First-principles data

A surface Co atom (bonded to 9 Co, and to Cl of the adsorbate; level with the adsorbate-free surface's top heavy atom; one of 9 alike) beside the adsorbed product of the step MoCl3* → MoCl2* + Cl* (earlier: MoCl5 dissociates at its bond to Cl, then the fragment gives Cl to the face) on clean Co(0001) (coverage 1.19 per nm²) was studied in r²SCAN ΔSCF on r²SCAN+rVV10 geometries (remark: its lab check passed, but had no case like this; the product may have lower forms; about the mean of a spin-split line), where its core-level Co 2p3/2 binding-energy shift (relative to the substrate's own line) equals -0.18 eV, its initial-state part of the Co 2p3/2 shift (relative to the substrate's own line) equals -0.12 eV and its final-state (screening) part of the Co 2p3/2 shift (relative to the substrate's own line) equals -0.06 eV.